DFT results

individual Ru adatom on Cu(110) at +3% (tensile) in-plane biaxial strain; r2SCAN+rVV10 (remark: the adatom is metastable, as it's lower once it enters or rearranges the surface); adatom–surface-atom exchange energy -0.267 eV
formation of Mo(NH3)* and Br* from Mo(NH3)Br* on the Mo/N-terminated β-Mo2N(001) slab; optB88-vdW//rev-vdW-DF2 (remark: the same calculation in rev-vdW-DF2 missed its lab check); activation energy from the adsorbed reactant 0.13 eV
cubic boron arsenide, selenium replacing arsenic (Se_As), defect charge +1, carrier-phonon scattering not included; r2SCAN + T-matrix and Boltzmann transport (remark: this method missed its lab check on dopants that give free carriers); defect concentration for a 10% reduction in lattice thermal conductivity at 300 K 8.1e+18 per cm³; defect concentration for a 50% reduction in lattice thermal conductivity at 300 K 9.3e+19 per cm³
[Si(C3H2O4)2(OH)(H2O)]- in aqueous media, octahedral, singlet, ligand bound by 4 carboxyl O; ligand, in any protonation state: malonate; B3LYP-D4/C-PCM with 12 explicit outer waters; dav(Si–O_carboxyl) 1.789 Å; mean bond length ⟨Si–OH⟩ 1.696 Å; mean Si–O(H2O) bond length 1.835 Å; H-bond count with outer waters (solute as donor) 3; number of solute–outer water hydrogen bonds with the solute as acceptor 8